Computed values

Within Boltzmann equation in r2SCAN, Y2MoO12Se3 (P-1, triclinic) is found to have a wave-like tunneling fraction of the lattice thermal conductivity at 300 K from the Boltzmann transport equation with r2SCAN of 9 %, a directionally averaged lattice thermal conductivity κ_L at 300 K from the r2SCAN phonon BTE of 3.81 W/m-K, a κ_ph anisotropy (most conductive over least conductive direction) at T = 300 K in r2SCAN of 1.9, a κ_lat along the lowest-conductivity axis (T = 300 K, r²SCAN) of 2.67 W/m-K and a r2SCAN average phonon linewidth-to-frequency ratio at 300 K of 1.5 %.

NbLiO2 (P63/mmc, hexagonal) was studied in DFT-r2SCAN, where its wave-like tunneling fraction of the lattice thermal conductivity at 300 K from the Boltzmann transport equation with r2SCAN equals 1 %, its κ_ph anisotropy ratio (max/min, 300 K, r2SCAN-BTE) equals 5.21, its lattice thermal conductivity along the least conductive direction at 300 K (BTE, r2SCAN) equals 5.30 W/m-K, its average frequency-normalised phonon linewidth at 300 K (Boltzmann transport, r2SCAN) equals 1.5 %, its largest principal value of the r2SCAN BTE lattice thermal conductivity tensor at 300 K equals 27.63 W/m-K and its r2SCAN BTE mean free path Λ_50 at 50% thermal conductivity accumulation at 300 K equals 21.2 nm.